## MoPdNi4 (F-43m)
MS-PBEl results
cell volume per atom: 11.7 A^3/atom

## AlPdRhZr (F-43m)
PET-MAD-S 1.6 (machine-learned potential) results
bulk modulus B: 165 GPa

## IrRuSi<sub>2</sub>Zr (I-4m2)
LDA results
formation energy from the elements: -0.89 eV atom⁻¹

## OSc<sub>3</sub>Sn (Pm-3m)
vdW-DF3-opt2 results
cell volume per atom: 17.2 A^3/atom

## As<sub>3</sub>Hf<sub>2</sub>Si (P-4m2)
HSE06 results
remark: doubtful: it includes the strain energy of another functional's geometry
formation energy from the elements: -0.83 eV atom⁻¹

## ordered Ta<sub>1.5</sub>Nb<sub>1.5</sub>Ru (I4mm)
mBEEF results
average DOS within approximately ±0.4 eV of the Fermi level: 0.595 states/eV per atom
excess enthalpy over a mechanical mixture of P4/mmm Ta<sub>3</sub>Ru and P4/mmm Nb<sub>3</sub>Ru: 6.869 meV/atom

## CuIr<sub>2</sub>Mo (I4/mmm)
LDA results
formation energy from the elements: -0.14 eV atom⁻¹

## GaMgPd<sub>2</sub> (P4/mmm)
LDA results
cell volume per atom: 14.3 A^3/atom

## As<sub>2</sub>In<sub>5</sub>N<sub>2</sub>Sb (R3m)
PBEsol results
frequency of the lowest Γ-point optical mode (negative values denote imaginary frequencies): 22.88 cm^-1

## NbPd<sub>6</sub>Sn (P4/mmm)
r2SCAN+SOC results
average DOS within approximately ±0.2 eV of the Fermi level: 0.529 states/eV per atom

## BIn<sub>3</sub>P<sub>4</sub> (P-4m2)
r²SCAN results
calculated density: 4.576 g/cm3
mean NN distance: 2.384 Å
cell length a: 3.871 Å
cell length c: 11.60 Å
mean distance between the indium site and the 4 closest atoms: 2.507 Å

## CaIr<sub>2</sub>NbTi (I-4m2)
PET-OMat-S (machine-learned potential) results
cell volume per atom: 20.3 A^3/atom

## half-Heusler sodium zinc antimonide
TPSSh results
computed band gap E<sub>g</sub>: 0.68 eV

## S<sub>2</sub>Se<sub>2</sub>Sn<sub>7</sub>Te<sub>3</sub> (C2/m)
optPBE-vdW results
cell volume per atom: 29.8 A^3/atom

## AsGa<sub>7</sub>N<sub>3</sub>Sb<sub>3</sub> (P1)
HSE06 results
excess enthalpy over a mechanical mixture of R3 Ga<sub>7</sub>N<sub>3</sub>As<sub>4</sub> and R3 Ga<sub>7</sub>N<sub>3</sub>Sb<sub>4</sub>: 12.93 meV/atom

## ordered In<sub>0.75</sub>Ga<sub>0.25</sub>P<sub>0.25</sub>Sb<sub>0.75</sub> (R3m)
MS0 results
average DOS within approximately ±0.2 eV of the Fermi level: 0.032 states/eV per atom

## AgPd (Pmmn)
r2SCAN+SOC results
cell volume per atom: 16.0 A^3/atom

## AlO<sub>6</sub>Pb<sub>2</sub>Ta (Fm-3m)
HSE06 results
cell length a: 7.838 Å
calculated density: 9.910 g/cm3
mean NN distance: 2.105 Å
minimum first-shell distance around Pb: 2.771 Å
longest Pb–neighbour distance in the first coordination sphere: 2.771 Å

## Pb2BeSSe2 (Imm2)
HSEsol+SOC results
cell volume per atom: 22.7 A^3/atom

## In4AsP3 (Pm-3m), -1% uniaxial strain along [110]
PBEsol results
cell volume per atom: 20.8 A^3/atom

## Na3AuSe2 (R-3c)
HSE06 results
m<sub>e</sub>*: 0.35 m_0

## GeN<sub>2</sub>Nb<sub>4</sub>P (P-6m2)
r²SCAN results
calculated density: 7.571 g/cm3
mean NN distance: 2.302 Å
cell length a: 3.290 Å
cell length c: 11.78 Å
mean distance between the niobium site and the 3 closest atoms: 2.197 Å

## CoGeSi (P2<sub>1</sub>/m)
PBEsol results
frequency of the lowest Γ-point optical mode (negative values denote imaginary frequencies): 129.2 cm^-1

## CuGa<sub>2</sub>NaO<sub>4</sub> (P-6m2)
MACE-MPA-0 (machine-learned potential) results
frequency of the lowest Γ-point optical mode (negative values denote imaginary frequencies): -120.7 cm^-1

## BiHf<sub>2</sub>KO<sub>6</sub> (P4mm)
SOGGA11 results
formation energy from the elements: -2.30 eV atom⁻¹

## Mg2AsH (R-3m)
TM results
m<sub>e</sub>*: 0.40 m_0

## Cd<sub>6</sub>SeTe<sub>5</sub> (R3)
PBEsol results
bulk modulus B: 42 GPa

## As<sub>2</sub>GaIn<sub>5</sub>P<sub>4</sub> (P3m1)
PBEsol results
remark: without LO-TO splitting
highest optical phonon frequency at Γ: 349 cm^-1

## AsCaClMg (R-3m), at a pressure of 3 GPa
rVV10 results
frequency of the lowest Γ-point optical mode (negative values denote imaginary frequencies): 84.49 cm^-1

## CaMgS2 (P4/mmm), +1.2% biaxial strain in the (001) plane
HSE06 results
computed band gap E<sub>g</sub>: 3.10 eV

## MgSnBr6 (R-3), +1.5% biaxial strain in the (0001) plane
GW (G0W0@HSE06) results
computed lowest direct bandgap: 3.174 eV

## sinoite (disilicon dinitride oxide), under biaxial strain of +4.5% in the (001) plane
PBEsol results
strain energy: 53.78 meV/atom
direction-averaged in-plane stress σ<sub>ip</sub> (positive for tension): 15.86 GPa